{"compound": "Tl6AsPO8", "space_group": "#143", "method": "r2SCAN", "electron band mass [m₀]": 0.41}
{"compound": "Ag3AuSn", "space_group": "#8", "method": "r2SCAN+rVV10", "remark": "doubtful: it includes the strain energy of another functional's geometry", "ΔE_mix vs. I4/m Ag4Sn and I4/m Au4Sn [meV atom⁻¹]": -35.54}
{"compound": "Cr3Si-type Nb3Rh", "system": "uniaxial [110] strain of -1%", "method": "r2SCAN", "remark": "without LO-TO splitting", "ω_max(Γ) [cm⁻¹]": 301}
{"compound": "ZrAu5P", "space_group": "P4/mmm", "method": "r2SCAN", "computed E_g [eV]": 0.00}
{"compound": "Cd4SnTe5", "space_group": "#71", "method": "PET-OMAD-S (machine-learned potential)", "remark": "without LO-TO splitting", "ω_max(Γ) [cm⁻¹]": 123}
{"compound": "MgZnO2", "space_group": "#141", "system": "uniaxial [001] strain of -1.6%", "method": "WC", "strain energy [meV atom⁻¹]": 1.535, "uniaxial stress (tension positive) [GPa]": -3.313}
{"compound": "Hf2MoAg", "space_group": "#225", "method": "LDA", "computed E_g [eV]": 0.00}
{"compound": "TaTiWMo", "space_group": "#216", "method": "PET-OMat-S (machine-learned potential)", "E_form [eV per atom]": -0.06}
{"compound": "Rb3GaF6", "space_group": "#2", "method": "r2SCAN", "static k value": 6.5}
{"compound": "WAlS4", "space_group": "#14", "method": "PBEsol", "B_0 [GPa]": 80}
{"compound": "Na2CuAs", "space_group": "#63", "system": "uniaxial [001] strain of -1%", "method": "HSE06", "average volume per atom [Å³ per atom]": 21.1}
{"compound": "Hf2TaAl", "space_group": "#123", "method": "HSE06", "computed E_g [eV]": 0.00}
{"compound": "SnGe5", "space_group": "Imm2", "system": "+3% biaxial strain in the (010) plane", "method": "HSEsol", "strain energy [meV atom⁻¹]": 20.66, "average of the two in-plane principal stresses (tension taken as positive) [GPa]": 4.344}
{"compound": "Y2Ni2In", "space_group": "Immm", "method": "PBEsol", "E_form [eV per atom]": -0.50}
{"compound": "ScMoV4", "space_group": "#216", "method": "WC", "remark": "doubtful: the average over energy may be far from the value at the Fermi level itself, and can even change the other way", "electronic DOS in a window of about ±0.2 eV centered on the Fermi energy [states/eV per atom]": 1.884}
{"compound": "HfTi2N2", "space_group": "#71", "method": "HISS", "remark": "without LO-TO splitting", "ω_max(Γ) [cm⁻¹]": 641}
{"compound": "In3GaAs2P2", "space_group": "Pmm2", "method": "HSE06", "computed minimum direct energy gap [eV]": 0.976}
{"compound": "WCu5", "space_group": "#155", "system": "at the lattice parameters of WPt5", "method": "LDA", "remark": "doubtful: the cells may be in different spin or electronic states, so their differences needn't come from the stated change", "electronic DOS in a window of about ±0.2 eV centered on the Fermi energy [states/eV per atom]": 0.960}
{"compound": "Cd3Hg2S5", "space_group": "R3m", "system": "-2% uniaxial strain along [0001]", "method": "HSE06", "mean transverse normal strain [%]": 0.597}
{"compound": "AlPS4", "space_group": "#82", "method": "PET-OMat-S (machine-learned potential)", "G_H [GPa]": 13.29, "Hill-averaged Young's modulus [GPa]": 32.78, "elastic modulus C11 [GPa]": 38.58, "elastic modulus C12 [GPa]": 0.70, "elastic modulus C13 [GPa]": 19.91, "elastic modulus C33 [GPa]": 34.50}
{"compound": "PtAu5", "space_group": "#65", "system": "-2.4% equibiaxial strain in (100)", "method": "rMS-RPBEl", "electronic DOS in a window of about ±0.2 eV centered on the Fermi energy [states/eV per atom]": 0.292, "strain energy [meV atom⁻¹]": 9.914, "average of the two in-plane principal stresses (tension taken as positive) [GPa]": -4.559}
{"compound": "AgInTe2O8", "space_group": "C2/m", "method": "mBEEF", "computed E_g [eV]": 0.53}
{"compound": "AgSiP", "space_group": "#160", "method": "PBEsol", "average volume per atom [Å³ per atom]": 20.1}
{"compound": "Cd3Zn4Se7", "space_group": "#160", "system": "+2% biaxial strain parallel to (0001), zero out-of-plane strain", "method": "MACE-MPA-0+D3(BJ) (machine-learned potential)", "remark": "without LO-TO splitting", "ω_max(Γ) [cm⁻¹]": 220}